First-principles data

3C-SiC (F-43m) with N on 0.926% of the Si sites (4.5×10²⁰ cm⁻³), periodic array of neutral dopants, at the undoped r2SCAN lattice, site symmetry 3m, no spin-orbit coupling / r2SCAN (remark: not checked against measurements) / valence-band shift ΔEv relative to the undoped crystal, aligned at the host cores: 0.000 eV / valence-band-edge spectral weight after doping: 86 % / fraction of the valence band edge state on nitrogen: 0.8 % / valence band edge spin splitting (minority minus majority): -0.064 eV / doping-induced conduction band edge shift (aligned at the host cores): 0.037 eV / CBM spectral weight: 96 %
heavily nitrogen-doped germanium (Fd-3m, 3.12% of sites substituted, 1.4×10²¹ cm⁻³), neutral dopants arranged periodically, fixed undoped r2SCAN cell, without spin-orbit interaction, Ec evaluated at L / HSE06 on r2SCAN geometries (remark: not checked against measurements; its carriers are neither clearly free nor bound) / valence-band shift ΔEv relative to the undoped crystal, aligned at the host cores: -0.135 eV / valence-band-edge spectral weight after doping: 86 % / fraction of the valence band edge state on nitrogen: 3.1 %